crystal & case & method & remark & result \\
\hline
clean Si(100)-p(2×2) buckled-dimer surface after addition of 8.5 H atoms per nm² & recoil ejection of H from the surface, kick along the outward normal to the H atom, which has 1 H-Si bond to the surface and is outermost, 1.18 nm² cell at 0 K & r2SCAN molecular dynamics & not checked against measurements & outward kinetic energy left to the H once it has escaped (estimated after a recoil of 3.702 eV) 0.09 eV; outward kinetic energy left to the H once it has escaped (estimated after a recoil of 5.207 eV) 1.65 eV \\
Si0.5Ge0.5(100)-(2×1), with one H on each dimer atom, then modified (added HCl: 2.4 per nm²) & recoil ejection of H from the surface, kick along the outward normal to the H atom, which has 1 H-Ge bond to the surface and lies 1.84 Å below the highest atom, 1.22 nm² cell at 0 K & r2SCAN molecular dynamics & not checked against measurements & outward kinetic energy left to the H once it has escaped (estimated after a recoil of 3.322 eV) 0.09 eV; outward kinetic energy left to the H once it has escaped (estimated after a recoil of 4.742 eV) 1.53 eV \\